Simulation summary

HSE06 + one-dimensional multiphonon theory predicts that interstitial N in HfZrO4 (Pc) (net spin 1 μB at charge 0 and 0 μB at charge -1) (remark: one vibration describes it poorly; the host also self-traps holes; other routes probably dominate; depends on where the coupling is taken; such values missed their lab check badly, and real capture can be far faster) has a hole capture cross section by direct multiphonon emission at 300 K for the defect in charge state -1 of 9.6e-16 cm², a hole capture cross section by direct multiphonon emission at 150 K for the defect in charge state -1 of 9e-16 cm², a hole capture cross section by direct multiphonon emission at 450 K for the defect in charge state -1 of 1.5e-15 cm², a direct multiphonon rate coefficient for hole capture at T = 300 K into the defect with initial charge q = -1 of 7.1e-09 cm³/s and an Ea(σp) near 300 K, q = -1 before capture of 0.02 eV.
r²SCAN + one-dimensional multiphonon theory with HSE06 coupling gives the nitrogen-hydrogen pair (N_O–Hᵢ) in beta-gallium sesquioxide (C2/m) (O site, CN = 3 (Ga), d_avg = 1.87 Å, M = 1 μB (q = +1), 0 μB (q = 0), metastable at q = 0) (remark: one charge is never the lowest (negative U); other routes probably dominate; such values missed their lab check badly, and real capture can be far faster) an electron capture cross section by direct multiphonon emission at 300 K for the defect in charge state +1 of 8.3e-17 cm².
r²SCAN + one-dimensional multiphonon theory with HSE06 coupling gives the lithium-nitrogen pair (Li_Zn–N_O) in indium gallium zinc oxide (InGaZnO₄) (P2/m) (cation-ordered structure, O site coordinated by 2 Ga + 2 Zn (mean distance 2.03 Å), total magnetic moment 1 μB for q = -1 and 0 μB for q = -2) (remark: the pair isn't bound at some charges; one charge would lose its carrier to a band; from an extrapolated curve; other routes probably dominate; depends on where the coupling is taken; such values missed their lab check badly, and real capture can be far faster) a hole capture cross section by direct multiphonon emission at 300 K for the defect in charge state -2 of 2.8e-15 cm².
HSE06 + one-dimensional multiphonon theory gives the silicon-hydrogen pair (Si_Zn–Hᵢ) in wurtzite zinc monoxide (P6₃mc) (total magnetic moment 1 μB for q = +2 and 0 μB for q = +1) (remark: one charge is never the lowest (negative U); the pair isn't bound at some charges; such values missed their lab check badly, and real capture can be far faster) a hole capture cross section by direct multiphonon emission at 300 K for the defect in charge state +1 of 5.8e-19 cm², a hole capture cross section by direct multiphonon emission at 150 K for the defect in charge state +1 of 7.3e-20 cm², a hole capture cross section by direct multiphonon emission at 450 K for the defect in charge state +1 of 1.5e-18 cm², a direct multiphonon rate coefficient for hole capture at T = 300 K into the defect with initial charge q = +1 of 5.2e-12 cm³/s and an Ea(σp) near 300 K, q = +1 before capture of 0.07 eV.